DFT results

wurtzite-derived Mg<sub>2</sub>PN<sub>3</sub> | Boltzmann equation in r²SCAN | wave-like tunneling fraction of the lattice thermal conductivity at 300 K from the Boltzmann transport equation with r2SCAN 1.50 % | ratio of maximum to minimum directional lattice thermal conductivity at 300 K from the Boltzmann transport equation with the r2SCAN functional 1.38 | 300 K lattice thermal conductivity (LTC) in the lowest-κ direction from r2SCAN Boltzmann transport calculations 22.15 W m-1 K-1 | r2SCAN Boltzmann-equation mean phonon linewidth relative to frequency at 300 K 0.90 % | directionally averaged lattice contribution to the thermal conductivity at 300 K (DFT, r2SCAN) 27.0 W m-1 K-1
MnAs<sub>2</sub>S<sub>4</sub> (space group No. 12) | Boltzmann equation in r²SCAN+rVV10 | wave-like tunneling fraction of the lattice thermal conductivity at 300 K from the Boltzmann transport equation with r2SCAN 13.00 % | r2SCAN Boltzmann-equation mean phonon linewidth relative to frequency at 300 K 5.00 %
CdIn2S4 (space group Fd-3m) | Boltzmann equation in r²SCAN+rVV10 | wave-like tunneling fraction of the lattice thermal conductivity at 300 K from the Boltzmann transport equation with r2SCAN 6.81 % | ratio of maximum to minimum directional lattice thermal conductivity at 300 K from the Boltzmann transport equation with the r2SCAN functional 1.00 | 300 K lattice thermal conductivity (LTC) in the lowest-κ direction from r2SCAN Boltzmann transport calculations 6.18 W m-1 K-1 | r2SCAN Boltzmann-equation mean phonon linewidth relative to frequency at 300 K 2.24 % | average lattice thermal conductivity at 300 K from the Boltzmann transport equation with r2SCAN 6.18 W m-1 K-1 | mean phonon thermal conductivity κ<sub>ph</sub> at 300 K and 20 nm grain size calculated using r2SCAN with van der Waals corrections 1.51 W m-1 K-1
SrAs<sub>2</sub>O<sub>6</sub> (space group No. 193) | Boltzmann equation in r²SCAN | wave-like tunneling fraction of the lattice thermal conductivity at 300 K from the Boltzmann transport equation with r2SCAN 2.38 % | ratio of maximum to minimum directional lattice thermal conductivity at 300 K from the Boltzmann transport equation with the r2SCAN functional 2.32 | r2SCAN phonon thermal conductivity κ<sub>ph</sub> in the direction of poorest heat conduction at 300 K 8.10 W m-1 K-1 | r2SCAN Boltzmann-equation mean phonon linewidth relative to frequency at 300 K 0.91 % | average lattice thermal conductivity at 300 K from the Boltzmann transport equation with r2SCAN 15.24 W m-1 K-1
AgMgInSe<sub>3</sub> (space group No. 8) | Boltzmann equation in r²SCAN | wave-like tunneling fraction of the lattice thermal conductivity at 300 K from the Boltzmann transport equation with r2SCAN 5.25 % | ratio of maximum to minimum directional lattice thermal conductivity at 300 K from the Boltzmann transport equation with the r2SCAN functional 1.44 | 300 K lattice thermal conductivity (LTC) in the lowest-κ direction from r2SCAN Boltzmann transport calculations 1.25 W m-1 K-1 | r2SCAN Boltzmann-equation mean phonon linewidth relative to frequency at 300 K 4.01 % | directionally averaged lattice contribution to the thermal conductivity at 300 K (DFT, r2SCAN) 1.5 W m-1 K-1
columbite-type magnesium niobate | Boltzmann equation in r²SCAN | wave-like tunneling fraction of the lattice thermal conductivity at 300 K from the Boltzmann transport equation with r2SCAN 10.22 % | κ<sub>L</sub>,max/κ<sub>L</sub>,min (r2SCAN, 300 K) 1.65 | r2SCAN phonon thermal conductivity κ<sub>ph</sub> in the direction of poorest heat conduction at 300 K 4.95 W m-1 K-1 | mean relative phonon linewidth at 300 K (r2SCAN) 1.7 % | average lattice thermal conductivity at 300 K from the Boltzmann transport equation with r2SCAN 6.12 W m-1 K-1
CdZn2Te3 (space group Cc) | Boltzmann equation in r²SCAN | wave-like tunneling fraction of the lattice thermal conductivity at 300 K from the Boltzmann transport equation with r2SCAN 1.95 % | ratio of maximum to minimum directional lattice thermal conductivity at 300 K from the Boltzmann transport equation with the r2SCAN functional 1.13 | 300 K lattice thermal conductivity (LTC) in the lowest-κ direction from r2SCAN Boltzmann transport calculations 5.60 W m-1 K-1 | r2SCAN Boltzmann-equation mean phonon linewidth relative to frequency at 300 K 1.18 % | directionally averaged lattice contribution to the thermal conductivity at 300 K (DFT, r2SCAN) 5.95 W m-1 K-1
PtSi<sub>3</sub>P<sub>2</sub> (space group No. 1) | Boltzmann equation in r²SCAN | wave-like tunneling fraction of the lattice thermal conductivity at 300 K from the Boltzmann transport equation with r2SCAN 0.20 % | ratio of maximum to minimum directional lattice thermal conductivity at 300 K from the Boltzmann transport equation with the r2SCAN functional 1.19 | 300 K lattice thermal conductivity (LTC) in the lowest-κ direction from r2SCAN Boltzmann transport calculations 25.40 W m-1 K-1 | r2SCAN Boltzmann-equation mean phonon linewidth relative to frequency at 300 K 0.34 % | directionally averaged lattice contribution to the thermal conductivity at 300 K (DFT, r2SCAN) 28.24 W m-1 K-1
Sn<sub>2</sub>Te<sub>3</sub> (space group No. 166) | Boltzmann equation in r²SCAN+rVV10 | wave-like tunneling fraction of the lattice thermal conductivity at 300 K from the Boltzmann transport equation with r2SCAN 4.22 % | mean relative phonon linewidth at 300 K (dispersion-corrected r2SCAN) 2.0 %
Mg2CdZn2S5 (space group I-4m2) | Boltzmann equation in r²SCAN | wave-like tunneling fraction of the lattice thermal conductivity at 300 K from the Boltzmann transport equation with r2SCAN 1.00 % | κ<sub>L</sub>,max/κ<sub>L</sub>,min (r2SCAN, 300 K) 1.71 | r2SCAN phonon thermal conductivity κ<sub>ph</sub> in the direction of poorest heat conduction at 300 K 6.32 W m-1 K-1 | mean relative phonon linewidth at 300 K (r2SCAN) 1.4 % | average lattice thermal conductivity at 300 K from the Boltzmann transport equation with r2SCAN 9.32 W m-1 K-1
PdSnF<sub>6</sub> (space group No. 148) | Boltzmann equation in r²SCAN | wave-like tunneling fraction of the lattice thermal conductivity at 300 K from the Boltzmann transport equation with r2SCAN 5.29 % | r2SCAN Boltzmann-equation mean phonon linewidth relative to frequency at 300 K 3.31 %
Mg2ZnAs2 (space group P3m1) | Boltzmann equation in r²SCAN+rVV10 | wave-like tunneling fraction of the lattice thermal conductivity at 300 K from the Boltzmann transport equation with r2SCAN 9.99 % | ratio of maximum to minimum directional lattice thermal conductivity at 300 K from the Boltzmann transport equation with the r2SCAN functional 1.66 | 300 K lattice thermal conductivity (LTC) in the lowest-κ direction from r2SCAN Boltzmann transport calculations 1.43 W m-1 K-1 | r2SCAN Boltzmann-equation mean phonon linewidth relative to frequency at 300 K 3.56 % | average lattice thermal conductivity at 300 K (r2SCAN+rVV10) 2.07 W m-1 K-1
ScSbS3 (space group P21/m) | Boltzmann equation in r²SCAN+rVV10 | wave-like tunneling fraction of the lattice thermal conductivity at 300 K from the Boltzmann transport equation with r2SCAN 3.68 % | r2SCAN Boltzmann-equation mean phonon linewidth relative to frequency at 300 K 1.67 %
ilmenite-type MgGeO3 (space group R-3) | Boltzmann equation in r²SCAN | wave-like tunneling fraction of the lattice thermal conductivity at 300 K from the Boltzmann transport equation with r2SCAN 2.00 % | ratio of maximum to minimum directional lattice thermal conductivity at 300 K from the Boltzmann transport equation with the r2SCAN functional 1.26 | 300 K lattice thermal conductivity (LTC) in the lowest-κ direction from r2SCAN Boltzmann transport calculations 14.46 W m-1 K-1 | r2SCAN Boltzmann-equation mean phonon linewidth relative to frequency at 300 K 1.20 % | average lattice thermal conductivity at 300 K from the Boltzmann transport equation with r2SCAN 16.97 W m-1 K-1 | isotropically averaged lattice contribution to the thermal conductivity for a crystallite size of 20 nm at 300 K (DFT, r2SCAN) 5.63 W m-1 K-1
Na<sub>2</sub>Sb<sub>4</sub>O<sub>11</sub> (space group No. 167) | Boltzmann equation in r²SCAN | wave-like tunneling fraction of the lattice thermal conductivity at 300 K from the Boltzmann transport equation with r2SCAN 14.28 % | κ<sub>L</sub>,max/κ<sub>L</sub>,min (r2SCAN, 300 K) 1.48 | r2SCAN phonon thermal conductivity κ<sub>ph</sub> in the direction of poorest heat conduction at 300 K 3.39 W m-1 K-1 | mean relative phonon linewidth at 300 K (r2SCAN) 2.3 % | average lattice thermal conductivity at 300 K from the Boltzmann transport equation with r2SCAN 3.93 W m-1 K-1
BiScSe<sub>3</sub> (space group No. 11) | Boltzmann equation in r²SCAN+rVV10 | wave-like tunneling fraction of the lattice thermal conductivity at 300 K from the Boltzmann transport equation with r2SCAN 6.86 % | ratio of maximum to minimum directional lattice thermal conductivity at 300 K from the Boltzmann transport equation with the r2SCAN functional 2.64 | 300 K lattice thermal conductivity (LTC) in the lowest-κ direction from r2SCAN Boltzmann transport calculations 1.09 W m-1 K-1 | r2SCAN Boltzmann-equation mean phonon linewidth relative to frequency at 300 K 2.57 % | average lattice thermal conductivity at 300 K from the Boltzmann transport equation with r2SCAN 1.97 W m-1 K-1
MgZnO2 (space group Pmc21) | Boltzmann equation in r²SCAN | wave-like tunneling fraction of the lattice thermal conductivity at 300 K from the Boltzmann transport equation with r2SCAN 0.00 % | ratio of maximum to minimum directional lattice thermal conductivity at 300 K from the Boltzmann transport equation with the r2SCAN functional 1.35 | 300 K lattice thermal conductivity (LTC) in the lowest-κ direction from r2SCAN Boltzmann transport calculations 28.41 W m-1 K-1 | r2SCAN Boltzmann-equation mean phonon linewidth relative to frequency at 300 K 0.80 % | directionally averaged lattice contribution to the thermal conductivity at 300 K (DFT, r2SCAN) 33.1 W m-1 K-1
Mg<sub>2</sub>Cd<sub>3</sub>TeS<sub>4</sub> (space group No. 119) | Boltzmann equation in r²SCAN+rVV10 | wave-like tunneling fraction of the lattice thermal conductivity at 300 K from the Boltzmann transport equation with r2SCAN 2.62 % | ratio of maximum to minimum directional lattice thermal conductivity at 300 K from the Boltzmann transport equation with the r2SCAN functional 2.73 | 300 K lattice thermal conductivity (LTC) in the lowest-κ direction from r2SCAN Boltzmann transport calculations 1.84 W m-1 K-1 | r2SCAN Boltzmann-equation mean phonon linewidth relative to frequency at 300 K 2.05 % | average lattice thermal conductivity at 300 K (r2SCAN+rVV10) 3.97 W m-1 K-1
scheelite-type strontium molybdate (space group No. 88) | Boltzmann equation in r²SCAN | wave-like tunneling fraction of the lattice thermal conductivity at 300 K from the Boltzmann transport equation with r2SCAN 7.45 % | ratio of maximum to minimum directional lattice thermal conductivity at 300 K from the Boltzmann transport equation with the r2SCAN functional 1.17 | 300 K lattice thermal conductivity (LTC) in the lowest-κ direction from r2SCAN Boltzmann transport calculations 3.32 W m-1 K-1 | r2SCAN Boltzmann-equation mean phonon linewidth relative to frequency at 300 K 2.13 % | directionally averaged lattice contribution to the thermal conductivity at 300 K (DFT, r2SCAN) 3.7 W m-1 K-1; vs measured: thermal conductivity 4.2 W/(m K) (tetragonal, single crystal, along c, 300 K)
Ba<sub>3</sub>Sc<sub>2</sub>WO<sub>9</sub> (space group No. 164) | Boltzmann equation in r²SCAN | wave-like tunneling fraction of the lattice thermal conductivity at 300 K from the Boltzmann transport equation with r2SCAN 10.78 % | ratio of maximum to minimum directional lattice thermal conductivity at 300 K from the Boltzmann transport equation with the r2SCAN functional 1.03 | 300 K lattice thermal conductivity (LTC) in the lowest-κ direction from r2SCAN Boltzmann transport calculations 5.12 W m-1 K-1 | r2SCAN Boltzmann-equation mean phonon linewidth relative to frequency at 300 K 2.01 % | directionally averaged lattice contribution to the thermal conductivity at 300 K (DFT, r2SCAN) 5.17 W m-1 K-1
AgGe<sub>3</sub>Te<sub>4</sub> (space group No. 6) | Boltzmann equation in r²SCAN+rVV10 | wave-like tunneling fraction of the lattice thermal conductivity at 300 K from the Boltzmann transport equation with r2SCAN 21.14 % | r2SCAN Boltzmann-equation mean phonon linewidth relative to frequency at 300 K 3.64 %
AgZn<sub>2</sub>InTe<sub>4</sub> (space group No. 121) | Boltzmann equation in r²SCAN | wave-like tunneling fraction of the lattice thermal conductivity at 300 K from the Boltzmann transport equation with r2SCAN 2.28 % | ratio of maximum to minimum directional lattice thermal conductivity at 300 K from the Boltzmann transport equation with the r2SCAN functional 1.06 | 300 K lattice thermal conductivity (LTC) in the lowest-κ direction from r2SCAN Boltzmann transport calculations 3.62 W m-1 K-1 | r2SCAN Boltzmann-equation mean phonon linewidth relative to frequency at 300 K 1.69 % | average lattice thermal conductivity at 300 K from the Boltzmann transport equation with r2SCAN 3.77 W m-1 K-1
CuGaSnS<sub>4</sub> (space group No. 82) | Boltzmann equation in r²SCAN | wave-like tunneling fraction of the lattice thermal conductivity at 300 K from the Boltzmann transport equation with r2SCAN 0.73 % | ratio of maximum to minimum directional lattice thermal conductivity at 300 K from the Boltzmann transport equation with the r2SCAN functional 1.34 | 300 K lattice thermal conductivity (LTC) in the lowest-κ direction from r2SCAN Boltzmann transport calculations 9.02 W m-1 K-1 | r2SCAN Boltzmann-equation mean phonon linewidth relative to frequency at 300 K 1.42 % | directionally averaged lattice contribution to the thermal conductivity at 300 K (DFT, r2SCAN) 10.0 W m-1 K-1
Ba<sub>3</sub>Zn<sub>2</sub>P<sub>4</sub> (space group No. 12) | Boltzmann equation in r²SCAN+rVV10 | wave-like tunneling fraction of the lattice thermal conductivity at 300 K from the Boltzmann transport equation with r2SCAN 4.58 % | r2SCAN Boltzmann-equation mean phonon linewidth relative to frequency at 300 K 2.54 %
BaMn<sub>2</sub>Bi<sub>2</sub> (space group No. 164) | Boltzmann equation in r²SCAN | wave-like tunneling fraction of the lattice thermal conductivity at 300 K from the Boltzmann transport equation with r2SCAN 1.07 % | r2SCAN Boltzmann-equation mean phonon linewidth relative to frequency at 300 K 1.17 %
MgBe<sub>2</sub>Te<sub>3</sub> (space group No. 9) | Boltzmann equation in r²SCAN | wave-like tunneling fraction of the lattice thermal conductivity at 300 K from the Boltzmann transport equation with r2SCAN 1.00 % | ratio of maximum to minimum directional lattice thermal conductivity at 300 K from the Boltzmann transport equation with the r2SCAN functional 1.08 | 300 K lattice thermal conductivity (LTC) in the lowest-κ direction from r2SCAN Boltzmann transport calculations 14.65 W m-1 K-1 | mean relative phonon linewidth at 300 K (r2SCAN) 0.6 % | directionally averaged lattice contribution to the thermal conductivity at 300 K (DFT, r2SCAN) 15.3 W m-1 K-1
NbSe<sub>2</sub>I<sub>2</sub> (space group No. 12) | Boltzmann equation in r²SCAN+rVV10 | wave-like tunneling fraction of the lattice thermal conductivity at 300 K from the Boltzmann transport equation with r2SCAN 2.76 % | ratio of maximum to minimum directional lattice thermal conductivity at 300 K from the Boltzmann transport equation with the r2SCAN functional 6.03 | 300 K lattice thermal conductivity (LTC) in the lowest-κ direction from r2SCAN Boltzmann transport calculations 0.68 W m-1 K-1 | r2SCAN Boltzmann-equation mean phonon linewidth relative to frequency at 300 K 1.55 % | average lattice thermal conductivity at 300 K from the Boltzmann transport equation with r2SCAN 2.62 W m-1 K-1
CuZn<sub>2</sub>AlTe<sub>4</sub> (space group No. 121) | Boltzmann equation in r²SCAN | wave-like tunneling fraction of the lattice thermal conductivity at 300 K from the Boltzmann transport equation with r2SCAN 0.90 % | ratio of maximum to minimum directional lattice thermal conductivity at 300 K from the Boltzmann transport equation with the r2SCAN functional 1.01 | r2SCAN phonon thermal conductivity κ<sub>ph</sub> in the direction of poorest heat conduction at 300 K 11.22 W m-1 K-1 | r2SCAN Boltzmann-equation mean phonon linewidth relative to frequency at 300 K 1.04 % | average lattice thermal conductivity at 300 K from the Boltzmann transport equation with r2SCAN 11.26 W m-1 K-1
SrCaTi<sub>2</sub>Ge<sub>2</sub>O<sub>10</sub> (space group No. 4) | Boltzmann equation in r²SCAN | wave-like tunneling fraction of the lattice thermal conductivity at 300 K from the Boltzmann transport equation with r2SCAN 24.21 % | ratio of maximum to minimum directional lattice thermal conductivity at 300 K from the Boltzmann transport equation with the r2SCAN functional 1.30 | r2SCAN phonon thermal conductivity κ<sub>ph</sub> in the direction of poorest heat conduction at 300 K 2.86 W m-1 K-1 | r2SCAN Boltzmann-equation mean phonon linewidth relative to frequency at 300 K 2.80 % | average lattice thermal conductivity at 300 K from the Boltzmann transport equation with r2SCAN 3.28 W m-1 K-1
Sr2Hf3O8 (space group C2/m) | Boltzmann equation in r²SCAN | wave-like tunneling fraction of the lattice thermal conductivity at 300 K from the Boltzmann transport equation with r2SCAN 4.00 % | ratio of maximum to minimum directional lattice thermal conductivity at 300 K from the Boltzmann transport equation with the r2SCAN functional 1.64 | r2SCAN phonon thermal conductivity κ<sub>ph</sub> in the direction of poorest heat conduction at 300 K 5.20 W m-1 K-1 | r2SCAN Boltzmann-equation mean phonon linewidth relative to frequency at 300 K 1.90 % | average lattice thermal conductivity at 300 K from the Boltzmann transport equation with r2SCAN 7.02 W m-1 K-1
Pb<sub>2</sub>Bi<sub>2</sub>Te<sub>4</sub>Se (space group No. 164) | Boltzmann equation in r²SCAN+rVV10 | wave-like tunneling fraction of the lattice thermal conductivity at 300 K from the Boltzmann transport equation with r2SCAN 19.00 % | r2SCAN Boltzmann-equation mean phonon linewidth relative to frequency at 300 K 4.20 % | average lattice thermal conductivity at 300 K from the Boltzmann transport equation with r2SCAN 0.97 W m-1 K-1
alpha-lithium aluminum hexahydride | Boltzmann equation in r²SCAN | wave-like tunneling fraction of the lattice thermal conductivity at 300 K from the Boltzmann transport equation with r2SCAN 9.72 % | ratio of maximum to minimum directional lattice thermal conductivity at 300 K from the Boltzmann transport equation with the r2SCAN functional 1.00 | r2SCAN phonon thermal conductivity κ<sub>ph</sub> in the direction of poorest heat conduction at 300 K 6.90 W m-1 K-1 | r2SCAN Boltzmann-equation mean phonon linewidth relative to frequency at 300 K 5.44 % | average lattice thermal conductivity at 300 K from the Boltzmann transport equation with r2SCAN 6.94 W m-1 K-1